DFT-HSE06 run on NiCo2Cu2Al (space group Imm2) finished: mean density of states in a window of roughly ±0.2 eV centred on E_F = 0.348 states/eV per atom, near-E_F spin polarization = -16.86 %, max. atomic spin moment m_s = 2.174 Bohr magnetons
r²SCAN+rVV10 run on PdCrS4 (space group P2/m) finished: mean density of states in a window of roughly ±0.2 eV centred on E_F = 0.399 states/eV per atom, near-E_F spin polarization = 38.97 %, max. atomic spin moment m_s = 2.783 Bohr magnetons
optB86b-vdW run on V7Ru (space group I4/mmm) finished: mean density of states in a window of roughly ±0.2 eV centred on E_F = 1.114 states/eV per atom
DFT-r2SCAN run on CeMnCuGe2 (space group I-4m2) (remark: doubtful: the cell isn't fully relaxed) finished: mean density of states in a window of roughly ±0.2 eV centred on E_F = 1.866 states/eV per atom, near-E_F spin polarization = 70.51 %, max. atomic spin moment m_s = 3.718 Bohr magnetons
DFT-PBEsol run on ScBiRu2O6 (space group C2/m) finished: mean density of states in a window of roughly ±0.2 eV centred on E_F = 0.533 states/eV per atom
DFT-PBEsol run on Fe2PtCo3Ir2 (space group Pmmm) finished: mean density of states in a window of roughly ±0.2 eV centred on E_F = 1.316 states/eV per atom, near-E_F spin polarization = 16.24 %, max. atomic spin moment m_s = 2.460 Bohr magnetons, E_MCA (positive: easy axis, negative: easy plane) = -0.948 meV atom⁻¹, MAE density (easy axis if positive) = -12.60 MJ/m³, orbital magnetic moment of the most magnetic element = 0.078 Bohr magnetons
DFT-PBEsol run on Sc2TiInO6 (space group R3) finished: mean density of states in a window of roughly ±0.2 eV centred on E_F = 0.418 states/eV per atom, near-E_F spin polarization = 66.22 %, max. atomic spin moment m_s = 0.621 Bohr magnetons
DFT-r2SCAN run on PdPtSi2 (space group P4mm), [100] axis strained uniaxially by -1% finished: mean density of states in a window of roughly ±0.2 eV centred on E_F = 0.181 states/eV per atom, average band velocity magnitude at E_F = 7.595 10⁵ m/s, energy relative to the unstrained structure = 0.528 meV atom⁻¹, uniaxial stress (tension positive) = -1.112 GPa
rev-vdW-DF2 run on TaNi2Al5 (space group I4/mmm), P = 6 GPa finished: mean density of states in a window of roughly ±0.2 eV centred on E_F = 0.276 states/eV per atom
DFT-HSE06 run on Ni2ZnSn4 (space group R-3m) finished: mean density of states in a window of roughly ±0.2 eV centred on E_F = 0.311 states/eV per atom
LAK run on LaPtPb2Si (space group I4mm), [110] axis strained uniaxially by +1.2% finished: mean density of states in a window of roughly ±0.2 eV centred on E_F = 0.268 states/eV per atom
DFT-PBEsol run on Fe6GaGe2 (space group P-62m) finished: mean density of states in a window of roughly ±0.2 eV centred on E_F = 0.869 states/eV per atom, near-E_F spin polarization = -43.24 %, VRH shear modulus G = 40.65 GPa, Young's modulus (Voigt–Reuss–Hill average) = 112.9 GPa, c11 = 255.9 GPa, c12 = 148.8 GPa
r²SCAN+D3(BJ) run on 1T-MoSe2 finished: mean density of states in a window of roughly ±0.2 eV centred on E_F = 0.402 states/eV per atom, average band velocity magnitude at E_F = 3.652 10⁵ m/s
TM run on CrCo3 (space group Pmmm) (remark: doubtful) finished: mean density of states in a window of roughly ±0.2 eV centred on E_F = 1.248 states/eV per atom, average band velocity magnitude at E_F = 2.660 10⁵ m/s, near-E_F spin polarization = -33.23 %, max. atomic spin moment m_s = 1.504 Bohr magnetons
OFR2 run on TiIrRhIn (space group I-4m2) finished: mean density of states in a window of roughly ±0.2 eV centred on E_F = 0.300 states/eV per atom, average band velocity magnitude at E_F = 6.243 10⁵ m/s
DFT-r2SCAN run on Zn3BeN2O (space group P4/mmm) finished: mean density of states in a window of roughly ±0.2 eV centred on E_F = 0.042 states/eV per atom, VRH shear modulus G = 46.38 GPa, Young's modulus (Voigt–Reuss–Hill average) = 126.6 GPa, c11 = 278.2 GPa, c12 = 75.41 GPa, c13 = 104.9 GPa